Computed values

HISS + one-dimensional multiphonon theory with HSE06 coupling gives B_{Ga} in wurtzite GaN (net spin 1 μB at charge +1 and 0 μB at charge 0) (remark: from an extrapolated curve; other routes probably dominate; such values missed their lab check badly, and real capture can be far faster) a direct multiphonon capture cross-section at 300 K (hole capture at charge 0) of 5e-23 cm².